First-principles data

compound  case  method  remark  result
methylated a-SiO2 (SiOCH model) with 2.8 Si-CH3 and 1.4 OH per nm²  reaction O-H* + PH2(tBu) → O-PH(tBu)* + H2 (PH2(tBu) = (tert-butyl)phosphine), A = 1.45 nm² per cell  rev-vdW-DF2//r2SCAN+rVV10  r2SCAN+rVV10 missed its lab check on barriers; one patch of a glass that a learned potential made; the slab may have a lower form  reaction barrier from the adsorbed state 2.72 eV; apparent barrier (transition state vs. separated reactants) 2.09 eV
otherwise clean Si(001)-2×1, with one P atom in the nearest like top site that isn't bonded to the site  reaction SiH2* → SiH* + H* (decomposition of an adsorbed fragment; the group's H moves to a surface Si atom that is bonded to its site) bridging neighbouring atoms of two dimers in one row (Si and Si), 2.36 nm² cell  r2SCAN+rVV10  this method missed its lab check on barriers  barrier height 1.04 eV